Formula & Space group & Case & Theory & Result \\
\hline
AlInZrHf & P4mm & - & MS2 & formation energy -0.41 eV/atom \\
GdIr2Ga2 & I4/mmm & +2% uniaxial strain along [001], other dimensions held & r²SCAN & lowest optical phonon at the zone centre (negative if imaginary) 69.15 cm⁻¹ \\